Simulation summary

- Ti2V3P5 (No. 187): r2SCAN+rVV10 calculated density 4.55 g cm⁻³, E_hull (compound itself excluded from the hull) 102 meV per atom, crystal binding energy relative to isolated atoms 5.23 eV per atom, Fermi-level density of states 0.38 per eV per atom
- CuNb2Br2F12 (No. 2): rev-vdW-DF2 calculated density 3.80 g cm⁻³, E_hull (compound itself excluded from the hull) 9 meV per atom